Simulation summary

Task: estimate the DD-r2SCANH result for NaSiB₃ in R-3m, rhombohedral.
Answer: Eg^dir − Eg (DD-r2SCANH) 0.16 eV

Task: estimate the r2SCAN+rVV10 result for BiScTh in I4/mmm, tetragonal.
Answer: enthalpy of formation -0.58 eV atom⁻¹

Task: estimate the r²SCAN result for Al₈Au₃Ni in Pm-3m, cubic.
Answer: bulk modulus B 119 GPa

Task: estimate the r²SCAN result for IrCa₃N in Cmcm, orthorhombic.
Answer: bulk modulus B 67 GPa